At the r2SCAN level, AlBe₂MnNb₂ (space group Cmcm) shows a computed energy gap of 0.00 eV. According to r2SCAN, Ga₂CuSi₂N₅ (space group P6̄m2) has a density of 4.93 g/cm3, a decomposition energy ΔE_d (compound minus competing phases) of 337 meV per atom and a cohesion energy of 4.81 eV atom⁻¹. According to r2SCAN, Fe4N3 (space group P-43m) has a formation energy of 0.07 eV atom⁻¹. According to r2SCAN, Ba₂CuO₅B (space group P2₁/m) (NM calculation) has a density of 4.92 g/cm3 and a cohesion energy of 5.53 eV atom⁻¹. According to r2SCAN+rVV10, Nb₂Te₅ (space group P2₁/m) has a density of 7.15 g/cm3, a decomposition energy ΔE_d (compound minus competing phases) of 39 meV per atom, a cohesion energy of 4.17 eV atom⁻¹ and a N(E_F) of 0.45 per eV per atom. According to r2SCAN+U, InPtFeO₅ (space group P2₁) has a formation energy of -1.42 eV atom⁻¹. At the r2SCAN+U+rVV10 level, Co₂BiYSe₅ (space group P2₁/m) shows a computed energy gap of 0.89 eV. At the r2SCAN+DMFT at 600 K, paramagnetic level, SnNiO₃ (space group R3̄) (double counting: following, bands: r2scan, kelvin: 600) shows a DMFT band gap in the paramagnetic phase of 3.4 eV, a largest persistent on-site moment along one axis in the paramagnetic DMFT solution of 1.89 μB and a largest equal-time local moment along one axis in DMFT of 1.92 μB. According to r2SCAN, RuBaLiF₆ (space group P2₁/c) has a density of 4.86 g/cm3, a decomposition energy ΔE_d (compound minus competing phases) of 45 meV per atom and a cohesion energy of 4.64 eV atom⁻¹. According to r2SCAN+rVV10, In₂TeSe (space group P6̄m2) has an average volume per atom of 32.5 Å3/atom. According to r2SCAN, Ga₂GeO₅ (space group P1̄) has a density of 5.72 g/cm3, a decomposition energy ΔE_d (compound minus competing phases) of 25 meV per atom and a cohesion energy of 4.93 eV atom⁻¹. Measurements on Ga2GeO5 (Pnnm) find a density of 4.98 g/cm³. At the r2SCAN level, Cu3ZnO4 (space group P-4m2) shows a formation energy of -0.95 eV atom⁻¹. According to r2SCAN, GaRhMn (space group P3m1) has a bulk modulus B_0 of 157 GPa. According to r2SCAN, Mo₆CoSe₈ (space group R3̄) has a magnetization M of 0.00 μB per atom. According to DD-r2SCANH, Si6B7P7H36 (space group P2) has a computed energy gap of 8.16 eV. According to PBEsol+DMFT at 600 K with a fixed double counting, AlFeCr (space group P4/nmm) (double counting: fixed, kelvin: 600) has a smaller of the magnetic-ion shares of the valence and conduction band edge states in DMFT, taken as 0 when no gap exists or a wide band sets it of 0.00 %. At the HSE06 level, Fe₃La₂O₇ (space group P2₁) shows a computed direct gap E_g^dir of 2.50 eV. At the r2SCAN+rVV10 level, InPtS₄ (space group P1̄) shows a density of 5.56 g/cm3, a decomposition energy ΔE_d (compound minus competing phases) of 62 meV per atom and a cohesion energy of 3.99 eV atom⁻¹. At the PBEsol+DMFT at 600 K with a fixed double counting, paramagnetic level, Ga₂CuCo₃Ti₂ (space group P4₂/mcm) (double counting: fixed, bands: pbesol, kelvin: 600) shows an energy gap from paramagnetic DMFT of 0.0 eV, a mass enhancement m*/m from DFT+DMFT of 1.74, a γ per formula unit (DMFT) of 36.6 mJ/(mol K²), a largest persistent on-site moment along one axis in the paramagnetic DMFT solution of 0.52 μB and a largest equal-time local moment along one axis in DMFT of 1.60 μB. According to G0W0@r2SCAN, ZnInGaS4 (space group I-4) has an offset of the lowest direct bandgap above the fundamental bandgap in one-shot GW before excitonic corrections of 0.00 eV. According to r2SCAN+U, Ba2VO4 (space group P21/c) has an energy gain of the most stable altermagnetic configuration over the lowest non-altermagnetic one of -1.3 meV per magnetic atom. According to HSE06, TcZrO₄ (space group P4̄2₁m) has a computed direct gap E_g^dir of 2.50 eV. According to r2SCAN, the AuPd₆Fe(001) surface (space group C2/m) has a surface energy σ of 1.64 J/m^2. According to r2SCAN+DMFT at 600 K, alpha-MnO₂ (double counting: following, kelvin: 600) has a smaller of the magnetic-ion shares of the valence and conduction band edge states in DMFT, taken as 0 when no gap exists or a wide band sets it of 56 %.